r2SCAN predicts that a N(i)-H(i) pair in m-hafnium oxide (total magnetization (μB): 1 for q = -1, 0 for q = -2, metastable minimum for q = -2) (remark: one charge is never the lowest (negative U); the same atoms are lower as another defect; such values missed their lab check) has an emission bandwidth at 0 K for electron capture by a center of charge -1 of 0.57 eV. r2SCAN predicts that Co(Zr) in baddeleyite (zirconia) (spin state with total moment 4 μB for defect charge -1 and 3 μB for defect charge -2) (remark: such values missed their lab check) has an emission bandwidth at 0 K for electron capture by a center of charge -1 of 0.52 eV. HISS gives Os(Ga) in gallium nitride (spin state with total moment 0 μB for defect charge +1 and 1 μB for defect charge 0) (remark: such values missed their lab check) a full width at half maximum of the emission band at 0 K for hole capture at charge 0 of 0.43 eV. DD-r²SCAN predicts that Au(In) in indium phosphide (spin state with total moment 1 μB for defect charge -1 and 0 μB for defect charge -2) (remark: such values missed their lab check) has an emission bandwidth at 0 K for electron capture by a center of charge -1 of 0.12 eV and a full width at half maximum of the emission band at 0 K for hole capture at charge -2 of 0.11 eV.